When Cu2AgSbS4 [#121] is calculated with HSE, the calculated least direct gap is 0.97 eV, the density is 4.76 g/cm³ and the energy above competing phases is 3 meV/atom. We ran HSE on SnZnCuAgTe4 [#82] and found that its calculated least direct gap is 0.66 eV. We ran HSE on Nb4Ca3O12F2 [#166] and found that its calculated least direct gap is 4.53 eV. When Cu3AsSe2S2 [C2] is calculated with HSE, the calculated least direct gap is 0.37 eV.